Computed values

* B4 Ca1 O12 Sc3 (R32): r²SCAN mean force-constant self-term for Ca 64 N/m, mean force-constant self-term for Sc 183 N/m, mean force-constant self-term for B 556 N/m, mean force-constant self-term for O 298 N/m
* Cu1 Li1 O1 (I4/mmm): r²SCAN mean force-constant self-term for Li 73 N/m, mean force-constant self-term for Cu 182 N/m, mean force-constant self-term for O 221 N/m
* ZnScRhO4 (Imma): r²SCAN mean force-constant self-term for Zn 155 N/m, mean force-constant self-term for Sc 251 N/m, mean force-constant self-term for Rh 466 N/m, mean force-constant self-term for O 221 N/m
* Cu3TaTe2Se2 (Cmm2): r2SCAN+rVV10 mean force-constant self-term for Cu 80 N/m, mean force-constant self-term for Ta 325 N/m, mean force-constant self-term for Te 146 N/m, mean force-constant self-term for Se 150 N/m
* rock-salt LaSb (Fm3̄m): r2SCAN+rVV10 mean force-constant self-term for La 95 N/m, mean force-constant self-term for Sb 86 N/m
* Ba3 In1 Ir1 O9 Ru1 (P6₃mc): r²SCAN mean force-constant self-term for Ba 82 N/m, mean force-constant self-term for In 269 N/m, mean force-constant self-term for Ru 536 N/m, mean force-constant self-term for Ir 607 N/m, mean force-constant self-term for O 164 N/m
* F4 Fe1 (P2₁/c): r2SCAN+U+rVV10 mean force-constant self-term for Fe 526 N/m, mean force-constant self-term for F 153 N/m
* Cl1 Cr1 O4 Sr2 (Pbcm): r2SCAN+U mean force-constant self-term for Sr 107 N/m, mean force-constant self-term for Cr 743 N/m, mean force-constant self-term for Cl 46 N/m, mean force-constant self-term for O 225 N/m